DFT results

We ran r²SCAN+D3(BJ)-ATM on neutral arsenic on the gallium site (site 4 of 4) in monoclinic Ga<sub>4</sub>Al<sub>3</sub>P<sub>2</sub>As<sub>5</sub> (#8) (42-atom supercell, elemental reference states) and found that its defect formation enthalpy ΔH<sub>f</sub> is 2.52 eV.
When a neutral vacant antimony site (site 4 of 6) in trigonal InAl<sub>5</sub>Sb<sub>6</sub> (indium aluminum antimonide) (#156) (48-atom supercell, elemental reference states) is calculated with AM05 (remark: doubtful: it includes the strain energy of another functional's geometry), the defect formation enthalpy ΔH<sub>f</sub> is 3.26 eV.
We ran mBEEF on a neutral vacant antimony site in orthorhombic CuSbSe (#62) (24-atom supercell, elemental reference states) (remark: doubtful: it includes the strain energy of another functional's geometry) and found that its defect formation enthalpy ΔH<sub>f</sub> is 1.21 eV.
When a neutral vacant yttrium site (14-fold site) in tetragonal Y<sub>3</sub>ScIn<sub>4</sub> intermetallic (#123) (32-atom supercell, elemental reference states) is calculated with HSE (remark: doubtful: it includes the strain energy of another functional's geometry), the defect formation enthalpy ΔH<sub>f</sub> is 1.43 eV.
When a neutral V vacancy in V2MoFe (P4/mmm) (32-atom cell, from the pure elements) is calculated with r²SCAN+rVV10, the defect formation enthalpy ΔH<sub>f</sub> is 3.62 eV.
When a neutral vacant zinc site in tetragonal NbPd<sub>6</sub>Zn intermetallic (#123) (32-atom supercell, elemental reference states) is calculated with r²SCAN+SOC (remark: doubtful: it includes the strain energy of another functional's geometry), the defect formation enthalpy ΔH<sub>f</sub> is 2.63 eV.
When a neutral Ir vacancy in IrRh (Pmmn) (32-atom cell, Ir-rich) is calculated with MACE-MPA-0 (machine-learned potential), the defect formation enthalpy ΔH<sub>f</sub> is 2.01 eV.
When neutral interstitial nitrogen in rhombohedral ScZrP<sub>2</sub> (scandium zirconium phosphide) (#166) (52-atom supercell, elemental reference states) is calculated with HSE (remark: doubtful: it includes the strain energy of another functional's geometry), the defect formation enthalpy ΔH<sub>f</sub> is 1.23 eV.
We ran r²SCAN on a neutral vacant calcium site (next to 12 Au and 4 Sn) in triclinic Ca<sub>3</sub>Au<sub>8</sub>Sn<sub>3</sub> intermetallic (#2) (28-atom supercell, elemental reference states) and found that its defect formation enthalpy ΔH<sub>f</sub> is 3.06 eV.
We ran HSE on a neutral vacant titanium site (5-fold site) in hexagonal Ti<sub>5</sub>As<sub>3</sub> (titanium arsenide) (#193) (32-atom cell, Ti-rich growth conditions) (remark: doubtful: it includes the strain energy of another functional's geometry) and found that its defect formation enthalpy ΔH<sub>f</sub> is 1.34 eV.
When a neutral Br vacancy (site 2 of 2) in Na2CdSnBr6 (R3) (30-atom cell, from the pure elements) is calculated with SCAN+rVV10 (remark: doubtful: it includes the strain energy of another functional's geometry), the defect formation enthalpy ΔH<sub>f</sub> is 3.22 eV.
When neutral lanthanum on the magnesium site in tetragonal MgLa<sub>2</sub>Cu<sub>3</sub>Zn<sub>4</sub> intermetallic (#115) (40-atom supercell, elemental reference states) is calculated with r²SCAN+SOC (remark: doubtful: it includes the strain energy of another functional's geometry), the defect formation enthalpy ΔH<sub>f</sub> is 0.12 eV.
When neutral interstitial nitrogen in triclinic SrMg<sub>11</sub>Ni intermetallic (#2) (26-atom supercell, elemental reference states) is calculated with r²SCAN, the defect formation enthalpy ΔH<sub>f</sub> is -1.25 eV.
We ran SevenNet-0 (machine-learned potential) on a neutral O vacancy (next to 1 Mg and 2 Ti) in SrMg2Ti2O7 (Imm2) (24-atom cell, from the pure elements) and found that its defect formation enthalpy ΔH<sub>f</sub> is 5.47 eV.
When a neutral Co-on-Nb antisite in Sr2CoNbO6 (Fm-3m) (40-atom cell, from the pure elements) is calculated with OFR2 (remark: doubtful: it includes the strain energy of another functional's geometry), the defect formation enthalpy ΔH<sub>f</sub> is 8.20 eV.
When a neutral Ga vacancy (site 5 of 6) in Ga8N7P (Cm) (32-atom cell, from the pure elements) is calculated with DFT-LDA (remark: doubtful: it includes the strain energy of another functional's geometry), the defect formation enthalpy ΔH<sub>f</sub> is 6.91 eV.
When neutral molybdenum on the vanadium site (next to 2 S and 4 Se) in orthorhombic MoVS<sub>3</sub>Se (#25) (24-atom supercell, elemental reference states) is calculated with vdW-DF2 (remark: doubtful: it includes the strain energy of another functional's geometry), the defect formation enthalpy ΔH<sub>f</sub> is 0.22 eV.
We ran GGA-PBEsol on neutral interstitial hydrogen in rhombohedral KNa<sub>2</sub>Cu<sub>3</sub>P<sub>2</sub> (potassium sodium copper phosphide) (#166) (32-atom supercell, elemental reference states) and found that its defect formation enthalpy ΔH<sub>f</sub> is 0.62 eV.
We ran MACE-MPA-0 (machine-learned potential) on a neutral Li interstitial in RbLi2YCl6 (R-3) (40-atom cell, from the pure elements) and found that its defect formation enthalpy ΔH<sub>f</sub> is -0.65 eV.
We ran TM on a neutral vacant silicon site in tetragonal Au<sub>6</sub>Si (gold silicide) (#123) (28-atom cell, Si-rich growth conditions) (remark: doubtful: it includes the strain energy of another functional's geometry) and found that its defect formation enthalpy ΔH<sub>f</sub> is 1.13 eV.
When the neutral arsenic self-interstitial in orthorhombic Y<sub>5</sub>Ni<sub>2</sub>As (yttrium nickel arsenide) (#69) (32-atom supercell, elemental reference states) is calculated with optPBE-vdW (remark: doubtful: it includes the strain energy of another functional's geometry), the defect formation enthalpy ΔH<sub>f</sub> is -1.35 eV.
When neutral palladium on the zinc site in tetragonal NbPd<sub>5</sub>Zn intermetallic (#123) (28-atom supercell, elemental reference states) is calculated with r²SCAN+rVV10, the defect formation enthalpy ΔH<sub>f</sub> is 2.30 eV.
We ran MACE-MPA-0 (machine-learned potential) on a neutral vacant calcium site in hexagonal CaRh<sub>3</sub>GaGe (calcium rhodium gallium germanide) (#187) (36-atom supercell, elemental reference states) and found that its defect formation enthalpy ΔH<sub>f</sub> is 3.54 eV.
When a neutral Rh vacancy (site 1 of 3) in La2ZrRh4Sb3 (P-4m2) (30-atom cell, from the pure elements) is calculated with HSE (remark: doubtful: it includes the strain energy of another functional's geometry), the defect formation enthalpy ΔH<sub>f</sub> is 1.37 eV.
We ran GGA-PBEsol on neutral cadmium on the tellurium site (site 3 of 3) in trigonal CdHgSTe (#156) (36-atom supercell, elemental reference states) and found that its defect formation enthalpy ΔH<sub>f</sub> is 2.21 eV.
We ran HSE on neutral vanadium on the gallium site in orthorhombic V<sub>2</sub>FeGa intermetallic (#40) (32-atom supercell, elemental reference states) (remark: doubtful: it includes the strain energy of another functional's geometry) and found that its defect formation enthalpy ΔH<sub>f</sub> is 0.69 eV.
When neutral selenium on the lead site (site 3 of 4) in rhombohedral Pb<sub>7</sub>Se<sub>6</sub>Te (#166) (42-atom supercell, elemental reference states) is calculated with DFT-LDA (remark: doubtful: it includes the strain energy of another functional's geometry), the defect formation enthalpy ΔH<sub>f</sub> is 2.74 eV.
When a neutral La-on-Ca antisite in Ca2LaN2 (R-3m) (35-atom cell, from the pure elements) is calculated with HSE06+D3(BJ) (remark: doubtful: it includes the strain energy of another functional's geometry), the defect formation enthalpy ΔH<sub>f</sub> is -0.90 eV.
When a neutral vacant titanium site in tetragonal Ti<sub>2</sub>WCo intermetallic (#123) (32-atom supercell, elemental reference states) is calculated with r²SCAN, the defect formation enthalpy ΔH<sub>f</sub> is 3.57 eV.
We ran r²SCAN on a neutral vacant ruthenium site (site 1 of 2) in cubic Ti<sub>6</sub>Ru<sub>7</sub>Al<sub>16</sub> intermetallic (#225) (29-atom supercell, elemental reference states) and found that its defect formation enthalpy ΔH<sub>f</sub> is 1.71 eV.
We ran r²SCAN on neutral lithium on the phosphorus site in monoclinic LiCoPO<sub>4</sub> (#15) (42-atom supercell, elemental reference states) (remark: doubtful) and found that its defect formation enthalpy ΔH<sub>f</sub> is 5.89 eV.
We ran r²SCAN on a neutral Mg-on-Ga antisite in MgLaGa2Al (I-4m2) (25-atom cell, from the pure elements) and found that its defect formation enthalpy ΔH<sub>f</sub> is 1.13 eV.